Simulation summary

Crystal  Space group  Functional  Remark  net magnetization [μB per atom]
Eu2BN2I  C2/m  r²SCAN  -  2.33
CoRhSe4  P2/m  r²SCAN  -  0.29
Mn6OF11  Amm2  r2SCAN+U  -  0.00
La2MnGeO6  R-3  r2SCAN+U  -  0.00
tetragonal diiron arsenide  P4/nmm  r²SCAN  -  1.13
RbAu2Br6Cl  P-1  r2SCAN+rVV10  -  0.00
CaZrCoSi  P4/nmm  r²SCAN  the magnetic order is undecided  0.31
CaYO2(NO2)  Cm  HSE  -  0.00
Pb2TiTcO6  Pma2  r²SCAN  -  0.00
PdTa2Se5  C2/m  r²SCAN  -  0.00
CsAg2F7  Cmce  r²SCAN  -  0.00
CsNi(SeH)Se  P21/m  r2SCAN+rVV10  -  0.00
PaBeGe  P63/mmc  GGA-PBEsol  -  0.00
KNaAu2S4  P4/m  r²SCAN  -  0.00
Ba2PuTaO6  Fm-3m  r²SCAN  the magnetic order is undecided  0.50
YZnAsTe  P3m1  r2SCAN+rVV10  -  0.00